Simulation summary

When the reaction Ru(tmm)(CO)3 → Ru(tmm)(CO)2* + CO* (Ru(tmm)(CO)3 = tricarbonyl(trimethylenemethane)ruthenium) at a full inhibitor layer of p-toluidine (bound by toluidine → C7H8N* + ½ H2; 5.6 per nm²), less one molecule per cell, on TiN(100) (clean surface) (supercell area of 1.78 nm²) is calculated with optB88-vdW//r2SCAN+rVV10 (remark: not checked against measurements; from a constrained structure, not a true saddle), the transition-state energy (relative to the separated reactants) is 4.40 eV and the shift of the transition-state energy by the inhibitor (inhibited less uninhibited surface, each at its best site) is 4.97 eV. We ran optB88-vdW//r2SCAN+rVV10 on the reaction HfCl4 → HfCl3* + Cl* at a full inhibitor layer of 1,3-diisopropylimidazol-2-ylidene (bound by IiPr → IiPr*; 1.3 per nm²) on Cu (111), bare (supercell area of 1.48 nm²) (remark: not checked against measurements) and found that its reaction energy (from the separated reactants to the adsorbed products) is -0.79 eV.